Calculations on Ac<sub>4</sub>GeTe<sub>3</sub> in Cmmm (face: (2 0 1)) with r2SCAN+rVV10 yield a surface energy of the lowest termination of (201) of 0.63 J/m² and a work function of the lowest termination of (201) of 2.63 eV.